Compound; Symmetry; Case; Theory; Remark; Energy relative to the R3m ordering with 20% unlike pairs [meV atom⁻¹]
MgCd₂Sn₂Se₅; No. 166; R3̄m configuration, 40% heteroatomic pairs; r2SCAN; -; 0.218
Al₅N₂PAs₂; No. 160; R3m configuration, 30% heteroatomic pairs; PBEsol; -; -0.915
Ge₄SSeTe₂; No. 160; R3m configuration, 10% heteroatomic pairs; PET-MAD-S 1.6 (machine-learned potential); -; -1.760
Pb₄SSe₂Te; No. 160; R3m configuration, 30% heteroatomic pairs; LDA; doubtful: it includes the strain energy of another functional's geometry; 0.226
Ge4S2SeTe; R3m; R3m order with 40% unlike pairs; PBEsol; doubtful: it relaxed to a cell whose proportions differ from the given one's by over 8%; 0.140
MgBe₂Zn₂S₅; No. 160; R3m configuration, 30% heteroatomic pairs; PBEsol; -; -1.659
ScIn2Al2N5; R3m; R3m order with 30% unlike pairs; HSE06; doubtful: it includes the strain energy of another functional's geometry; -4.234
W₂S₃Se; No. 160; R3m configuration, 15% heteroatomic pairs; PET-OMAD-S+D3(BJ) (machine-learned potential); -; 2.199